First-principles data

## bixbyite Y2O3, pair made of a Si dopant on an Y site and a Ca dopant on an Y site, charge 0, C1 symmetry, local vibrational mode: the highest of 4, mainly a stretch of O-Si
DFT (r2SCAN) results
remark: its lab check passed, but had no case like this
change in harmonic wavenumber when the defect's silicon-28 atom is replaced by silicon-30: -12.7 cm⁻¹
harmonic wavenumber shift Δν for ¹⁸O-for-¹⁶O substitution at one oxygen atom 1.67 Å from the defect's silicon: -14.3 cm⁻¹

## CdS:Cl (wurtzite, P6₃mc) with Cl replacing 2.78% of the S atoms (5.5×10²⁰ cm⁻³), neutral dopants in a periodic supercell, lattice constants fixed at the undoped r2SCAN+rVV10 values, without SOC
HSE06 on r2SCAN geometries results
remark: this method missed its lab check
calculated bandgap shift upon doping, measured between the host-like band edges: -0.082 eV

## monoclinic HfO2 (P21/c), Ba on Hf's site next to interstitial Li, in its lowest form at each charge
hybrid DFT (HSE06) results
remark: it may have changed its form; not checked against measurements
change in defect formation energy at +2% biaxial strain in the (001) plane for charge state -1, with the Fermi level at the VBM: -798 meV

## cubic Si (Fd-3m), As_i at the 90° Shockley partial, Burgers vector 1/6⟨112⟩, line along ⟨110⟩, glide plane (111), core structure: glide set, with the single-period reconstruction, one defect per 15.4 Å of line
HSE06 on r2SCAN geometries results
remark: the same calculation in r2SCAN missed its lab check; the clean core has a lower form, which was corrected for
defect–dislocation binding energy for q = 0, positive for attraction: 2.52 eV
defect–dislocation binding energy for q = -1, positive for attraction: 2.65 eV

## Ga-Zn-O in the amorphous phase (Ga:Zn at. ratio 1:2), Zn atom (bonded to 4 O; 3.63 Å from the defect) at interstitial H (charge -1; as H on metal; nearest metals Ga at 1.6 Å, Ga at 2.4 Å, Zn at 3.0 Å, Zn at 3.2 Å and Zn at 3.3 Å)
DFT (r2SCAN) results
remark: not checked against measurements; a learned potential made the glass; usually not the lowest form at this charge; includes a lasting rearrangement of the glass; without the cell's charged background, about 0.2 eV higher per unit of positive charge; with the core hole its sign may differ
initial-state Zn 1s core-level shift (CLS) from the mean Zn binding energy in the defect-free film: -0.02 eV
change in the atom's initial-state Zn 1s binding energy on introducing the defect: 0.05 eV

## In-Zn-O in the amorphous phase (In:Zn at. ratio 1:1), O atom (bonded to 4 Zn; 1.99 Å from the defect) at interstitial H (charge -1; as a hydroxyl; nearest metals Zn at 2.6 Å, Zn at 2.6 Å, In at 2.7 Å, In at 2.7 Å and Zn at 3.0 Å)
DFT (r2SCAN) results
remark: such values missed their lab check; a learned potential made the glass; it may ionize in a larger cell; metals trap two of the electrons, and in HSE06 such forms are almost never as stable as charge +1; includes a lasting rearrangement of the glass
¹⁷O quadrupolar coupling constant C_Q: -2.04 MHz
EFG asymmetry parameter η: 0.82

## CHOH adsorbed on the Mo(110) surface precovered with 4.5 × 10^14 N(CH3)2/cm², slab area 1.12 × 10⁻¹⁴ cm² per cell
optB88-vdW//rev-vdW-DF2 results
remark: the same calculation in rev-vdW-DF2 missed its lab check on clean surfaces; an adsorbed state may be short-lived
change in E_ads with respect to the pristine surface (positive = less strongly bound): 0.23 eV

## In-Zn-O in the amorphous phase (In:Zn at. ratio 1:2), O atom (bonded to 4 In; 2.62 Å from the defect) at an O vacancy (charge +2; the missing O was bonded to 2 In and 2 Zn; nearest metals In at 2.4 Å, In at 2.4 Å, Zn at 2.5 Å, Zn at 2.5 Å and Zn at 2.8 Å)
DFT (r2SCAN) results
remark: such values missed their lab check; a learned potential made the glass; includes a lasting rearrangement of the glass
¹⁷O quadrupolar coupling constant C_Q: 2.31 MHz
EFG asymmetry parameter η: 0.48

## cubic AlOs (Pm-3m), Mn dopant on an Os site
DFT (r2SCAN) results
remark: not checked against measurements
solution energy of Mn relative to bulk Mn and bulk Os: -0.23 eV

## Ge(110), with one H on each top Ge atom, etch step (*Ge)(*GeH)2Ge• + CCl4(g) → (*Ge)(*GeH)2GeCl + CCl3(g) (the dangling bond taking Cl from CCl4), 1.36 nm² cell
HSE06-D3(BJ)//r2SCAN+rVV10 results
remark: its k-points omit Γ, so the gap may be too wide
vacuum-aligned lowest unoccupied level of the product slab, free of gaseous products: -2.91 eV

## tetragonal Al3Nb (I4/mmm), B bound to the Al vacancy, lowest-energy Al site
PBEsol on rescaled r2SCAN geometries results
remark: not checked against measurements
log₁₀ cv for 50% B trapping at 100 °C (cv in vacancies per host atom): -29.9
log₁₀ cv for 50% B trapping at 400 °C (cv in vacancies per host atom): -17.3
log₁₀ cv for 50% B trapping at 800 °C (cv in vacancies per host atom): -11.5

## wurtzite AlN (P63mc), Ag dopant on an Al site, total magnetic moment 3 μB for q = +1 and 2 μB for q = 0
HISS results
remark: this method missed its lab check
(+/0) level relative to the valence band maximum: 1.42 eV
(+/0) level's depth below the conduction band minimum: 5.20 eV

## ordinary Ga–O bond near the interface between the SiO2 film and the polar surfaces of GaN, 0.0 Å into the GaN from interface 1, the Ga face, (0001), of GaN against SiO2, total charge 0, reaction: among the atoms of Ga-O + HF, a step that breaks Ga-O, Ga-F and O-H and forms Ga-F, Ga-O and O-H
r2SCAN+rVV10 results
remark: one path at one site in one model; a more direct path may be much lower; may include a change elsewhere in the stack; not checked against measurements
TS energy referenced to the separated reactants, neutral site and gas-phase HF: -0.81 eV

## interstitially incorporated O close to where the SiO2 film meets the 4H-SiC(11-20) substrate, site in a-SiO2 at 0.6 Å from interface no. 1, coordinated by 2 Si in the +2 state and by 2 Si in the -2 state
hybrid DFT (HSE06) results
remark: one site in one model; a metastable level; the defect moves or rebonds away from this site; this method missed its lab check
fixed-geometry +2 → +1 level above the valence-band edge of 4H-SiC: 2.13 eV
structural relaxation energy after vertical charging, q = +2 to q = +1: 0.91 eV
fixed-geometry +1 → +2 level above the valence-band edge of 4H-SiC: 0.28 eV
structural relaxation energy after vertical charging, q = +1 to q = +2: 0.95 eV
mass-weighted displacement ΔQ between charge states +2 and +1: 1.4 amu^½ Å

## gaseous SiF3(acac), name: (acetylacetonato)trifluorosilane
G0W0@ωB97X-D3(BJ)//ωB97X-D3(BJ) results
binding energy of occupied level 7, counted from the highest, with levels of like energy grouped: 14.5 eV
binding energy of occupied level 8, counted from the highest, with levels of like energy grouped: 14.7 eV
binding energy of occupied level 9, counted from the highest, with levels of like energy grouped: 15.0 eV
binding energy of occupied level 10, counted from the highest, with levels of like energy grouped: 15.5 eV
binding energy of occupied level 11, counted from the highest, with levels of like energy grouped: 15.5 eV
binding energy of occupied level 12, counted from the highest, with levels of like energy grouped: 15.5 eV

## theta-Al2O3 (C2/m), pair made of a vacancy on the Al sublattice and a Hf dopant on an Al site, charge 0, spin 1, on the Al site with 4 O at a mean 1.77 Å and the Al site with 4 O at a mean 1.77 Å, about Cs symmetry, nucleus: Al with 4 O at 1.74 to 1.79 Å, 1.79 Å from the atom with the most spin, mean of 2 alike
PBEsol on HSE06 geometries results
remark: the ground state is unsure
²⁷Al quadrupolar coupling constant: -6.24 MHz
N↑ − N↓ in the atom's Voronoi cell: -0.001 electrons